- cyclo[BBB] adsorbed on Ru(0001): rev-vdW-DF2 (remark: some starts fell apart, so it may be short-lived) shortest B–Ru bond length between adsorbate and surface 2.07 angstrom, longest B-B bond length in the adsorbate 1.74 angstrom